Calculated properties

Compound	Space group	System	Theory	Remark	Result
tantalum nitride (Ta5N6)	#193	Os_{i}	PBEsol on r²SCAN geometries	not checked against measurements	solution energy (against bulk Os) 5.36 eV
α-cristobalite SiO2(101) with a single-silanol density of 4.9 nm⁻²	-	band of the symmetric C-H stretch of CH3 bonded to C (mixed with the antisymmetric C-H stretch of CH2 bonded to C and N; 3 modes per cell) at the reacting site after the step O-H* + Hf(NEtMe)4 → O-Hf(NEtMe)3* + HNEtMe, lateral cell size 1.6 nm²	r²SCAN+rVV10	such values missed their lab check in r2SCAN+rVV10; the product may have lower forms	harmonic wavenumber (intensity-weighted mean) 3012 cm-1; anharmonic wavenumber (Morse estimate) 2882 cm-1; harmonic wavenumber with D in place of H 2164 cm-1
vacant O site near the junction of Al2O3 with the (001) surface of Ge	-	6.0 Å deep in a-Al2O3 on the lower Ge(001) face, interface 2, 3 Al neighbours	TASK	one site in one model; one charge is only metastable; includes a wider rearrangement of the stack; not converged with the cell's size; a lower structure may be missing; the same calculation in HSE06 missed its lab check	transition level above valence band of Ge (+2/+1) 1.24 eV
HfSiO4	I41/amd	B on Si's site next to Y on Hf's site, charge 0, Cs symmetry, local vibrational mode: the 2nd highest of 3	RPBE at r²SCAN's lattice	its lab check passed, but had no case like this; may lie within the host's longitudinal optical band	harmonic wavenumber 1155 cm-1
amorphous In-Ga-O with In:Ga = 1:1	-	O atom (bonded to 3 In and 1 Ga; 3.64 Å from the defect) at an O vacancy holding one H (charge +1; as H on metal; the missing O was bonded to 3 In and 1 Ga; nearest metals Ga at 1.9 Å, In at 2.3 Å, In at 2.6 Å, In at 2.7 Å and Ga at 3.6 Å)	DFT-r2SCAN	such values missed their lab check; a learned potential made the glass; the sign means little, as η is near 1	quadrupole coupling C_Q of ¹⁷O -1.71 MHz; field-gradient asymmetry η 0.98
magnesium oxide (MgO)	-	(Sc_{Mg}–Al_{Mg}) defect complex, charge +1, spin 1/2, about C2v symmetry, nucleus: Sc with 6 O at 2.13 to 2.20 Å, part of the defect and with the most spin	PBEsol on HSE06 geometries	not checked against measurements	quadrupole coupling eQVzz/h of ⁴⁵Sc 2.57 MHz
gas-phase dissociation Sn(OH)(iPr-amd)⁺ → Sn(OH)⁺ + iPr-amd	-	iPr-amd: N,N'-diisopropylacetamidinato	ωB97M-V//ωB97X-D3(BJ)	not checked against measurements	dissociation energy at 0 K 2.99 eV
diffusion of the interstitial O in bulk CoSi2	-	-	rev-vdW-DF2	the same calculation in r2SCAN missed its lab check	migration barrier 0.88 eV
cleavage of the Si-O bond of Si(CH3)2-O by HF in aqueous solution, ring Si(CH3)2O(SiH2O) (cluster model of a low-k organosilicate)	-	associative attack at 1 molar etchant, with 3 more water molecules included explicitly	r²SCAN-D4/SMD//B3LYP-D4	this method missed its lab check	Gibbs energy of the reactant complex relative to the separated reactants (25 °C) 26.4 kJ/mol; Gibbs energy of the product complex relative to the separated reactants (25 °C) -94.5 kJ/mol
Y interstitial in a-LaAlO3	-	charge state +3, averaged over cells	DD-PBE0 on r²SCAN geometries	not checked against measurements; a learned potential made the glass	barrier to migrate 10 Å from its lowest site 3.56 eV
Cl-terminated Si0.5Ge0.5(100)-(2×1) (one Cl per dimer atom)	-	surface Ge atom (bonded to 3 Si, and to C of the adsorbate; 1.9 Å below the adsorbate-free surface's top heavy atom) beside reacted GaEt3 (split into C4H10ClGa (with Cl from the slab, on Cl) and C2H5 (on Ge)), adsorbed at a surface density of 0.82 × 10¹⁴ per cm²	r²SCAN+rVV10	one random arrangement of the alloy; other products may be lower	shortest bond length Ge-Si 2.41 Å; longest bond length Ge-Si 2.46 Å; bond length Ge-C (to the adsorbate) 1.98 Å
step MoO2Cl2* + Al* → MoO2Cl* + AlCl* on Mo(110) with a preadsorbed Al coverage of 14.3 nm⁻²	-	simulation cell of 1.12 nm² in the surface plane	RPBE//rev-vdW-DF2	it may split as it lands; the barrier may be too low, as DFT didn't follow the whole path	activation barrier from the separately adsorbed reactants 0.68 eV
Au(111) surface carrying 13.7 adsorbed chlorine atoms per nm², with no termination before adsorption	-	removal of one surface atom as AuCl2(g), lateral cell area of 0.87 nm²	r²SCAN+rVV10	not checked against measurements; a rebuilt layer, which a real surface needn't reach; an upper bound	removal energy (at the easiest site found, with any ligands taken from the surface) 1.99 eV
zirconium silicide (ZrSi2)	#63	B_{i} migration, in its stable configuration B displaces Si and occupies its site, at the highest-energy transition state for 3D diffusion, B coordinated by 3 Si and 3 Zr	DFT-r2SCAN	-	shortest B-Si distance 1.94 Å; shortest B-Zr distance 2.25 Å; distance of B from the nearest ideal Si site 1.69 Å
amorphous In-Ga-Zn-O (In:Ga:Zn = 1:2:1)	-	O atom (bonded to 2 In and 1 Zn; 3.02 Å from the defect) at an O vacancy holding one H (charge -1; as H on metal; the missing O was bonded to 1 In and 2 Ga; nearest metals Ga at 1.9 Å, In at 2.0 Å, Ga at 2.5 Å, Zn at 2.7 Å and In at 3.1 Å)	LAK on r²SCAN geometries	such values missed their lab check; a learned potential made the glass; metals trap two of the electrons, and in HSE06 such forms are almost never as stable as charge +1; includes a lasting rearrangement of the glass	quadrupole coupling C_Q of ¹⁷O 5.51 MHz
Si(001)-(2×1)-H surface with the in-plane lattice strained +1.5% from its unstrained value	-	reaction H* + H* → H2(g) (recombinative desorption; both atoms leave one Si atom) with both atoms from the first of two neighbouring top atoms that aren't dimerised (SiH-H and SiH-H), 2.44 nm² slab cell	ωB97M-V//r²SCAN+rVV10 with a CCSD(T) cluster correction	r2SCAN+rVV10 missed its lab check on barriers	activation barrier (largest rise from a minimum to a saddle) 2.12 eV; reverse barrier (largest rise from a minimum to a saddle) 0.01 eV
the reaction Ir(acac)3* → Ir(acac)2* + acac* on Ir(111) precovered with 3.7 NH per nm²	-	1.61 nm² cell, acac: acetylacetonate	harmonic transition-state theory on optB88-vdW//rev-vdW-DF2	the same calculation in rev-vdW-DF2 missed its lab check on clean surfaces' barriers; the layer has a lower arrangement that the search missed; the search may have missed a lower arrangement of the layer; may be too fast, as any rise to the separated fragments isn't counted	log10 of the forward rate constant in s⁻¹ (200 °C) -2.2; log10 of the forward rate constant in s⁻¹ (300 °C) 0.6; log10 of the forward rate constant in s⁻¹ (400 °C) 2.5
HF2⁻-mediated Al–N bond breaking with NH4⁺ participation in the AlN model compound Al(OH)2(H2O)-NHAl(OH)2(H2O) in water	-	with 3 extra waters treated explicitly, 1 mol L⁻¹ preassembled etchant, metal first coordinates the incoming group	ωB97M-V/SMD//B3LYP-D4	this method missed its lab check; the change with temperature is unreliable; the metal has fewer neighbors than in many solids, so may react far more easily than its film; the metal may hold too few waters; ωB97M-V's barriers on metals are below measured ones; forms with a further bridge, which can be much lower, were left out	log10 of the Eyring rate per bond in s⁻¹ (80 °C, 1 mol/L of preassociated etchant) 6.3
a bilayer of GaSe-type GaInSe2 (Se-Ga-In-Se from the bottom) on SnSe2 in AbC BaaB stacking	-	sites lettered from the bottom, anions in capitals, strained to a common lattice	DFT (LDA)	not checked against measurements	energy relative to AbC AccA stacking 6.89 meV per unit cell; interlayer spacing between the facing atomic planes 2.915 Å; electrostatic potential step (vacuum above minus below) -238.6 mV; interlayer shear mode of rigid layers 15.9 cm-1; interlayer breathing mode of rigid layers 25.5 cm-1
an extra Co atom in silicon-rich hydrogenated amorphous silicon nitride (SiN:H) with 13% H	-	charge 0, mean over cells' lowest sites	r²SCAN+rVV10 on r²SCAN geometries	not checked against measurements; the glass is a bond-switching model; the glass settled further in some cells	solution energy (against bulk Co) 1.16 eV; solution energy (against a free Co atom) -3.73 eV
adsorbed Cl on Cl-precovered (6.3 nm⁻²) Si-terminated PtSi(011) (cell axes ordered b < a < c)	-	simulation cell of 1.58 nm² in the surface plane	optB88-vdW//rev-vdW-DF2	the same calculation in rev-vdW-DF2 missed its lab check on clean surfaces; the layer rearranges into a higher form than its reference, and a lower one may exist	adsorption energy (negative if bound) -2.50 eV; change in adsorption energy from the clean surface (positive if weaker) 1.28 eV
4-layer stack of BN in Ab Ba Ac Ca stacking	-	stacking notation starts at the bottom, capitals mark anions	optB86b-vdW	not checked against measurements; this method probably binds layers somewhat too strongly	interlayer binding energy (per interface) 25.22 meV/Å²
acid hydrolysis of the Zr–N bond by aqueous H3O⁺ in the Zr(OH)3-NH2 cluster model of an oxidized zirconium nitride surface	-	hydrolysis reaction, 3 additional explicit waters, etchant concentration 1 mol/L	PBE0-D3(BJ)/SMD//B3LYP-D4	this method missed its lab check; the change with temperature is unreliable; the metal has fewer neighbors than in many solids, so may react far more easily than its film; the metal may hold too few waters; ωB97M-V's barriers on metals are below measured ones	log10 of the Eyring rate per bond in s⁻¹ (80 °C, 1 mol/L of etchant) 4.5; log10 of the Eyring rate per bond in s⁻¹ (160 °C, 1 mol/L of etchant) 6.0
aqueous-phase Si-H cleavage reaction between HF and the Si(SiH3)3-H cluster representing silicon	-	associative attack at 1 molar etchant, with 4 more water molecules included explicitly	DLPNO-CCSD(T)/CBS//B3LYP-D4 plus ωB97M-V/SMD solvation	this method missed its lab check; the change with temperature is unreliable	log10 of the Eyring rate per bond in s⁻¹ (80 °C, 1 mol/L of etchant) -4.4